CuPN₂ (No. 122), element: Cu
functional: r2SCAN, harmonic
RMS displacement of Cu along one axis at 298 K (r2SCAN): 0.091 Å